Simulation summary

With hybrid DFT (HSE06), we obtain for substitutional Y on the Al site (YAl) in 2H-aluminum nitride (charge +1, spin 1/2, about Cs symmetry, nucleus: Al with 4 N at 1.85 to 1.96 Å, 1.96 Å from the atom with the most spin) (remark: the isotropic part lacks core polarization) a ²⁷Al Fermi contact coupling A_iso of -20.4 MHz and a ²⁷Al anisotropic hyperfine constant b (A∥ = a + 2b) of 0.92 MHz.

With ωB97M-V/C-PCM//B3LYP-D4 with no outer waters, we obtain for the aqueous-phase conversion of [Ge(C3H2O4)(OH)4]²⁻ to [Ge(C3H2O4)2(OH)2]²⁻ with uptake of one C3H4O4 and release of 2 H2O (ligand, in any protonation state: malonate) (remark: not checked against measurements, and ωB97M-V/SMD's mean absolute error on binding constants is 9.3 log units) a log10(Keq) at T = 25 °C of 10.3.

With RPBE on r2SCAN geometries, we obtain for substitutional Mg on the W site (MgW) in WN (tungsten mononitride) (space group Pm-3m, cubic) (remark: not checked against measurements) a heat of solution of magnesium (references: bulk Mg and bulk W) of 1.16 eV.

Calculations on an O atom (bonded to 1 Ga and 2 Zn; 3.71 Å from the defect) at interstitial H (charge -1; as a hydroxyl; nearest metals Zn at 2.3 Å, Zn at 2.5 Å, Ga at 2.6 Å, Ga at 2.6 Å and Zn at 2.7 Å) in amorphous In-Ga-Zn oxide (In:Ga:Zn = 1:3:6) with DFT (r2SCAN) (remark: not checked against measurements; a learned potential made the glass; it may ionize in a larger cell; metals trap two of the electrons, and in HSE06 such forms are almost never as stable as charge +1; without the cell's charged background, about 0.2 eV higher per unit of positive charge; with the core hole its sign may differ) yield an O 1s BE shift (initial state only) vs. mean O BE of the defect-free film of -0.46 eV and an initial-state oxygen 1s core-electron binding energy minus that of the same atom without the defect of 0.07 eV.

Calculations on a substitutional N impurity next to an interstitial C atom (N_Si–C_i) in diamond cubic silicon (space group Fd-3m, cubic) (net spin 0 μB at charge +1 and 1 μB at charge 0) with HISS + one-dimensional multiphonon theory with HSE06 coupling (remark: the carrier changes its orbital on the way; such values missed their lab check badly, and real capture can be far faster) yield a hole capture cross section by direct multiphonon emission at 300 K for the defect in charge state 0 of 3e-16 cm².

With DD-PBE0 on HSE06 geometries, we obtain for substitutional Y on the Hf site next to substitutional Zr on the Hf site (YHf–ZrHf) in HfO2 (hafnium oxide) (space group Pca21, orthorhombic) (charge 0, spin 1/2, about C1 symmetry, nucleus: Zr with 7 O at 2.04 to 2.25 Å, part of the defect, 4.38 Å from the atom with the most spin) (remark: the electron may be partly the host's own; the sign means little, as η is near 1) a CQ(⁹¹Zr) of -16.8 MHz.

With G0W0@ωB97X-D3(BJ)//ωB97X-D3(BJ), we obtain for gaseous RuCpCl (name: chloro(cyclopentadienyl)ruthenium) (remark: not checked against measurements) a binding energy of occupied level 13, counted from the highest, with levels of like energy grouped of 23.6 eV and a binding energy of occupied level 14, counted from the highest, with levels of like energy grouped of 27.9 eV.

With rev-vdW-DF2 on r2SCAN+rVV10 geometries, we obtain for the reaction Si-N + CH3OH → Si-OCH3 + H-N of one molecule with one Si-N bond in H-containing amorphous SiOCN (11 at.% H, simulated as Si40O40N18C10H14) (mean over 3 typical bonds) (remark: barely checked against measurements; the glass is a bond-switching model; probably about 0.2 eV too low, to judge by coupled cluster on molecules; at some sites the attacked bond doesn't fully break; at some sites a higher saddle may lie on the way) a reaction barrier measured from the free molecule and the empty glass of 2.17 eV and a reaction barrier measured from the molecule's most stable state beside the bond of 2.45 eV.

Calculations on an O atom (bonded to 2 In, 1 Ga and 1 Zn at 1.85 to 2.26 Å) in amorphous 2:3:1 indium-gallium-zinc oxide (defect-free, quenched sample 5) with r2SCAN with semicore states (remark: such values missed their lab check; a learned potential made the glass) yield a ¹⁷O quadrupole coupling C_Q (eQV_zz/h) of 3.52 MHz.

Calculations on substitutional Ti_Hf defect at the (010) 180° domain wall of Pca2_1 Hf0.5Zr0.5O2 (with the tetragonal pattern kept and the polar layers in register, cations ordered in planes that alternate along c, charge 0, defect at (0, 0, 0) of the non-polar parent's cell, one defect per 53 Å² of wall, wall moving with oxygen staying in its cation tetrahedron) with r2SCAN on r2SCAN+rVV10 geometries (remark: not checked against measurements) yield a ΔE‡ of the domain-wall step through the defect, easier direction of 0.076 eV, an activation energy of the single wall step that crosses the defect, taken in the harder direction of 0.193 eV, a largest overall uphill energy for the domain wall to get past the defect, easier of the two directions of 0.404 eV, an Ea for domain-wall motion past the defect (overall, hard direction) of 0.405 eV and a domain-wall motion barrier without the defect, for the same wall area of 0.158 eV.

With HSE06 on r2SCAN geometries, we obtain for an O atom (bonded to 2 In and 1 Ga; 3.76 Å from the defect) at interstitial H (charge +1; as a hydroxyl; nearest metals Ga at 2.4 Å, In at 2.6 Å, Ga at 3.1 Å, Ga at 3.2 Å and In at 3.2 Å) in amorphous In-Ga oxide (In:Ga = 1:2) (remark: such values missed their lab check; a learned potential made the glass; includes a lasting rearrangement of the glass) a ¹⁷O quadrupole coupling C_Q (eQV_zz/h) of 6.30 MHz.

Calculations on gaseous TaCl3(NMe2) (name: trichloro(dimethylamido)tantalum) with G0W0@ωB97X-D3(BJ)//ωB97X-D3(BJ) (remark: not checked against measurements) yield a binding energy of occupied level 13, counted from the highest, with levels of like energy grouped of 14.1 eV, a binding energy of occupied level 14, counted from the highest, with levels of like energy grouped of 14.7 eV, a binding energy of occupied level 15, counted from the highest, with levels of like energy grouped of 16.1 eV, a binding energy of occupied level 16, counted from the highest, with levels of like energy grouped of 16.3 eV, a binding energy of occupied level 17, counted from the highest, with levels of like energy grouped of 16.7 eV and a binding energy of occupied level 18, counted from the highest, with levels of like energy grouped of 20.8 eV.